Task: estimate the r2SCAN+rVV10 result for a surface Ru atom (bonded to H and 12 Ru; 2.1 Å below the adsorbate-free surface's top heavy atom; one of 3 alike) beside adsorbed atomic S on Ru(0001) with 1 ML of H in fcc sites (surface coverage 0.99 nm⁻²).
Answer: bond length Ru-H 1.95 Å, shortest bond length Ru-Ru 2.59 Å and longest bond length Ru-Ru 2.75 Å

Task: estimate the r2SCAN+rVV10 result for a surface Ru atom (bonded to H, 6 Al and 4 Ru, and to C of the adsorbate; 0.1 Å above the adsorbate-free surface's top heavy atom) beside reacted SiMe3(OMe) (split into C3H9OSi (on Al and Ru) and CH3 (on Al and Ru)) on clean RuAl(110) surface (surface coverage 1.00 nm⁻²) (remark: other products may be lower).
Answer: bond length Ru-H 2.06 Å, shortest bond length Ru-Al 2.55 Å, longest bond length Ru-Al 2.65 Å, shortest bond length Ru-Ru 2.95 Å, longest bond length Ru-Ru 3.04 Å and bond length Ru-C (to the adsorbate) 2.29 Å